r2SCAN+rVV10 predicts that HNMe2 adsorbed on amorphous SiO2 with 4.1 F per nm² (molecular adsorption, coverage 0.69 nm⁻²) (remark: one small patch, and a learned potential made the glass; the surface is metastable, as it has a lower form) has an adsorption-induced deformation energy of the surface of 1.13 eV, an E(adsorbate in adsorbed geometry) − E(relaxed free adsorbate) of 0.05 eV, an interaction energy of the strained adsorbate and surface in the distortion/interaction analysis of -1.95 eV and a dispersion component of the adsorption energy from the nonlocal correlation functional of -0.22 eV.

r2SCAN+rVV10 predicts that B2H6 adsorbed on Si(100)-(2×1), with one Cl on each dimer atom (coverage 0.85 per nm², intact) has an adsorption-induced deformation energy of the surface of 0.00 eV, an E(adsorbate in adsorbed geometry) − E(relaxed free adsorbate) of 0.00 eV, an interaction energy of the strained adsorbate and surface in the distortion/interaction analysis of -0.19 eV and a dispersion component of the adsorption energy from the nonlocal correlation functional of -0.12 eV.

r2SCAN+rVV10 predicts that iPrOH adsorbed on fluorinated monoclinic HfO2(-111), with 18.3 F per nm² (molecular adsorption, coverage 0.76 nm⁻²) (remark: the surface is metastable, as it has a lower form; a bond of the surface opens) has an adsorption-induced deformation energy of the surface of 0.72 eV, an E(adsorbate in adsorbed geometry) − E(relaxed free adsorbate) of 0.10 eV, an interaction energy of the strained adsorbate and surface in the distortion/interaction analysis of -2.36 eV and a dispersion component of the adsorption energy from the nonlocal correlation functional of -0.35 eV.

r2SCAN+rVV10 predicts that CoCp2 adsorbed on fluorinated α-Al2O3(0001), with 15.3 bridging F per nm² (molecular adsorption, coverage 0.73 nm⁻²) has an adsorption-induced deformation energy of the surface of 0.00 eV, an E(adsorbate in adsorbed geometry) − E(relaxed free adsorbate) of 0.00 eV, an interaction energy of the strained adsorbate and surface in the distortion/interaction analysis of -0.40 eV and a dispersion component of the adsorption energy from the nonlocal correlation functional of -0.33 eV.